Computed values

## K2ZrS3 (Cmcm)
r2SCAN+rVV10 results
m$_{e}$* along c: 0.32 mₑ
effective electron mass in the a direction: 1.9 mₑ
electron effective mass along the b axis: 4.5 mₑ

## Na$_{2}$MoF$_{8}$ (P1)
r2SCAN results
m$_{e}$* at 10° from a: 6.4 mₑ
effective mass of electrons at an angle of 18° to the crystallographic b axis: 10 mₑ